compound & symmetry & system & theory & remark & result \\
\hline
amorphous In-Zn oxide (In:Zn = 1:1) & - & In atom (bonded to 5 O; 3.76 Å from the defect) at an O vacancy holding two H (charge +2; as one H on metal and a hydroxyl; the missing O was bonded to 4 In; nearest metals In at 2.0 Å, In at 2.1 Å, In at 2.4 Å, In at 2.6 Å and In at 3.5 Å) & LAK on r²SCAN geometries & such values missed their lab check, which had only other elements; a learned potential made the glass & nuclear quadrupole interaction constant C_Q(¹¹⁵In) 179 MHz \\
N-decorated O vacancy near the interface of amorphous Al$_{2}$O$_{3}$ on amorphous InGa$_{3}$Zn$_{2}$O$_{8}$ & - & depth in a-Al$_{2}$O$_{3}$ = 1.2 Å, relative to interface 1 & r²SCAN & one site in one model; shallow levels aren't counted; a charge that is stable in HSE06 wasn't tried in r2SCAN & most stable defect charge state with the Fermi energy at the amorphous InGa$_{3}$Zn$_{2}$O$_{8}$ valence-band edge 1 e; q(E$_{F}$ = E$_{CBM}$), a-InGa$_{3}$Zn$_{2}$O$_{8}$ -1 e \\
ethyl mercaptan adsorbed on the clean (0001) surface of cobalt & - & coverage 1.19 per nm², reacted: split into C2H5S (on Co) and H (on Co), 1 S-H bond opened & rev-vdW-DF2 & the same calculation in r2SCAN+rVV10 missed its lab check; other products may be lower & adsorption energy with surface reaction, referenced to the gas-phase molecule (exothermic negative) -2.33 eV \\
gaseous SnF3Cl & - & - & PBE0-D3(BJ) & - & molecular dipole 1.53 D; orbital energy of the HOMO -10.63 eV; computed HOMO–LUMO gap 7.21 eV; zero-point vibrational energy 19.1 kJ/mol; molar entropy under standard conditions of pressure, 298 K 346 J/(mol K); harmonic frequency of the mode with the highest IR intensity 674 cm⁻¹ \\
reaction Ti(N(CH3)2)* + H* → Ti* + HN(CH3)2* on Si-terminated TiSi(210) (axes b < c < a) & - & - & RPBE//rev-vdW-DF2 & this method puts whole depositions too far uphill & energy of reaction with all species adsorbed separately 0.36 eV \\
gaseous IrCp(CO)(PMe3)⁻ & - & doublet, anion of: carbonyl(cyclopentadienyl)(trimethylphosphine)iridium & ωB97X-D3(BJ) & the ion is at best metastable & Hirshfeld spin population on the carbonyl ligand 0.19; Hirshfeld spin on the P(CH3)3 fragment 0.13 \\
clean anatase TiO$_{2}$(101) & - & etch step Cl2(g) → Cl (on 1 O) + Cl (on 1 Ti) (Cl2 breaking its Cl-Cl bond), periodic surface cell, 1.16 nm² in area & transition-state theory on r²SCAN+rVV10 & not checked against measurements & log10 of the rate per empty site in s⁻¹ for gas-phase reactant at 1 Torr crossing the barrier at 25 °C -3.7; log10 of the rate per empty site in s⁻¹ for gas-phase reactant at 1 Torr crossing the barrier at 250 °C -1.1; log10 of the rate per empty site in s⁻¹ for gas-phase reactant at 1 Torr crossing the barrier at 600 °C 0.4; log10 of the first-order rate constant in s⁻¹ for reaction of the adsorbed reactant at 25 °C -0.9; log10 of the first-order rate constant in s⁻¹ for reaction of the adsorbed reactant at 250 °C 4.6; log10 of the first-order rate constant in s⁻¹ for reaction of the adsorbed reactant at 600 °C 7.5 \\
bare Si(001) slab with the (2×1) reconstruction & - & band of the rock of CH3 bonded to Si (mixed with the wag of SiH2 bonded to C and Si; 2 modes per cell) at the reacting site after the step SiH3CH3(g) → SiH2CH3* + H* (at the two atoms of one dimer (bare Si and bare Si)), computational cell 2.4 nm² in area & r²SCAN+rVV10 & the product may have lower forms & contribution of the assigned motion to the band 60 % \\
the reaction SiFI2* → SiFI* + I* on Si-terminated tetragonal MoSi2(112) & - & - & optB88-vdW//rev-vdW-DF2 & not checked against measurements & energy of reaction with all species adsorbed separately -0.36 eV \\
CH$_{2}$N(ads) → CH$_{2}$(ads) + N(ads) on Si-terminated C54-phase TiSi$_{2}$(111) & - & - & RPBE//rev-vdW-DF2 & not checked against measurements & energy of reaction with all species adsorbed separately -0.56 eV \\
Al$_{2}$O$_{3}$ (alumina) & R$\bar{3}$c, No. 167 & corundum lattice, balanced biaxial tensile strain parallel to (0001), unconstrained out of plane & RPBE & not checked against measurements; in r2SCAN an instability sets in before the peak & ideal biaxial tensile strength σ$_{id}$ (first peak in true stress) 45.5 GPa; in-plane equibiaxial strain ΔL/L$_{0}$ at the stress peak 17 % \\
aqueous-phase ligand substitution ([Cu(H$_{2}$O)$_{4}$]⁺ + C$_{3}$H$_{4}$N$_{2}$ → [Cu(C$_{3}$H$_{4}$N$_{2}$)(H$_{2}$O)$_{2}$]⁺ + 2 H$_{2}$O) & - & ligand, in any protonation state: imidazole & PBE0-D3(BJ)/SMD//B3LYP-D4 with no outer waters & the same calculation in ωB97M-V/SMD missed its lab check; the method's mean absolute error on like measurements is 8.8 log units & binding constant expressed as log10 K at 25 °C 8.3 \\
free pair of neutral technetium and iridium atoms & - & head-on approach along the lowest potential curve found, at the stated c.m. energy & scalar-relativistic LDA & not checked against measurements; lacks spin-orbit coupling, which matters here & distance of closest approach r$_{0}$ at E = 1 eV 1.639 Å; distance of closest approach r$_{0}$ at E = 3 eV 1.601 Å; distance of closest approach r$_{0}$ at E = 10 eV 1.509 Å; distance of closest approach r$_{0}$ at E = 30 eV 1.368 Å; distance of closest approach r$_{0}$ at E = 100 eV 1.161 Å \\
monolayer NbOCl$_{2}$ in the NbOI$_{2}$ structure & - & ε$_{biaxial}$ = +1%, optimised from a polar initial guess & r²SCAN & the same calculation in r2SCAN+rVV10 missed its lab check & polar displacement of the metals along the metal-oxygen chain axis 0.164 Å \\
Ni at the Σ7 (321)[-111] symmetric tilt grain boundary in bcc W & - & substituting on the most compressed W site, one solute atom per 0.94 nm² & r²SCAN & this method missed its lab check & segregation energy relative to a substitutional site in bulk W (negative = favorable segregation) -1.33 eV \\
gas-phase reaction MoOBr4 → MoBr4 + O & - & - & ωB97M-V//PBE0-D3(BJ) & not checked against measurements; unsure, as CCSD(T) disagrees & BDE_298 414.3 kJ/mol; reaction Gibbs energy, Δ$_{r}$G, at T = 298 K and p = 1 bar 371 kJ/mol; reaction Gibbs energy, Δ$_{r}$G, at T = 500 K and p = 1 bar 344 kJ/mol; reaction Gibbs energy, Δ$_{r}$G, at T = 700 K and p = 1 bar 317 kJ/mol \\
β-Sr$_{2}$GeN$_{2}$ & - & relaxed using the r2SCAN functional, a the shortest axis and c the longest & r²SCAN + spin-orbit coupling + Boltzmann transport with a constant mean free path & not checked against measurements; its Fermi surface is small, so slight doping could change this greatly & Δρ$_{⊥}$/ρ$_{0}$ (orbital, averaged over three axes, Bλ = 100 T·nm) 10 %; Δρ$_{⊥}$/ρ$_{0}$ (orbital, averaged over three axes, Bλ = 1000 T·nm) 220 %; orbital LMR at B × MFP = 100 T nm (mean of three axes) 5.9 %; orbital LMR at B × MFP = 1000 T nm (mean of three axes) 41 % \\
a-Ta$_{2}$O$_{5}$ with a surface OH coverage of 4.7 per nm² & - & methoxo(methyl)bis(methylcyclopentadienyl)hafnium adsorbed, 1.27 nm² of surface per supercell & r²SCAN+rVV10 & not checked against measurements; one patch of a glass that a learned potential made; the adsorbed molecule has a nearly broken bond; the slab has a lower form & molecular ΔE$_{ads}$ (negative for binding) -1.95 eV \\
monoclinic HfO2 & P21/c & Ni on Hf's site, charge 0, spin 1, about C1 symmetry, nucleus: Hf with 7 O at 2.04 to 2.25 Å, 3.82 Å from the atom with the most spin & PBEsol on HSE06 geometries & the ground state is unsure; not a gapped ground state in this method & net spin within the atom's Voronoi cell -0.008 electrons \\
clean NiSi(010) surface (indexed in Pnma with b as the shortest axis) & - & O atom (bonded to H and C, and to Ni of the surface) of intact adsorbed acetic acid, adsorbate coverage of 0.89 per nm² & PBEsol ΔSCF on r²SCAN+rVV10 geometries & its lab check passed, but had no case like this; the thin slab distorts; the surface is metastable, as it has a lower form; at best metastable, as a reacted form is lower & binding energy of the O 1s photoemission line (zero at the Fermi level, calibrated using one measured line) 532.76 eV \\
AlN(0001) with 3/4 ML NH$_{2}$ and 1/4 ML NH$_{3}$ on the top-layer Al atoms & - & reaction RuCpEt(CO)2 → Ru(C5H5)Et(CO)* + CO (RuCpEt(CO)2 = dicarbonyl(cyclopentadienyl)(ethyl)ruthenium), supercell area 1.00 nm², p$_{gas}$ = 10 Pa & transition-state theory on HSE06-D3(BJ)//r²SCAN+rVV10 & not checked against measurements; the polar slab has an unscreened field & Arrhenius activation energy for desorption of the gaseous product at 250 °C 0.12 eV; log10 of the first-order rate constant for desorption of the gaseous product in s⁻¹ at 250 °C 12.4 \\
amorphous multicomponent oxide with In, Ga and Zn cations in a mole ratio of 4:1:1 & - & O atom (bonded to 1 Ga and 3 Zn; 2.57 Å from the defect) at interstitial H (charge -1; as H on metal; nearest metals Zn at 1.7 Å, Ga at 1.7 Å, Zn at 2.3 Å, Zn at 2.7 Å and Ga at 3.1 Å) & r²SCAN & such values missed their lab check; a learned potential made the glass; usually not the lowest form at this charge & oxygen-17 quadrupolar coupling C_Q -1.55 MHz; EFG tensor asymmetry 0.62 \\
HfAl & Cmcm, No. 63 & Va$_{\mathrm{Hf}}$ & r²SCAN & this method missed its lab check on diffusion in compounds; uses lower magnetic states in which it wasn't relaxed & defect formation energy (effective), E$_{f}$^eff, for the on-stoichiometry crystal at 300 °C 3.03 eV \\
bare CuO(111) surface & - & ligand transfer O* + Hhfac → O-H* + hfac*, which hands hfac to a top Cu atom (originally bonded to 3 O), periodic surface cell, 1.39 nm² in area & r²SCAN+rVV10 & r2SCAN+rVV10 distorts this crystal's cell & ZPVE correction to the adsorption energy before reaction -0.01 eV; zero-point contribution to the reaction energy, referenced to the separated reactants and taken to the product 0.00 eV \\